DFT results

| Crystal | Space group | System | Theory | Remark | top zone-centre optical mode [1/cm] |
|---|---|---|---|---|---|
| C5 Mo1 Si3 Ta1 | No. 156 | - | PET-OMat-S (machine-learned potential) | without LO-TO splitting | 817 |
| Ag4 Bi3 Ca4 Sb1 | No. 107 | - | PBEsol | without LO-TO splitting | 175 |
| C22H14N2 | No. 14 | at p = 1.5 GPa | rVV10 | without LO-TO splitting | 3428 |
| Al1 Co6 Ga5 | No. 65 | - | MACE-MPA-0 (machine-learned potential) | without LO-TO splitting | 313 |